Crystal  Space group  System  Method  N(E) within ~0.4 eV of E_F [states/eV per atom]
FeSc6Sb2  P-62m  Sn atom occupying a Sb lattice site, 1 out of 6  r2SCAN meta-GGA  0.876
Mo2Ta2CN3  P3m1  neutral Ta vacancy (next to 6 N), 32-atom cell  DFT (PBE)  0.429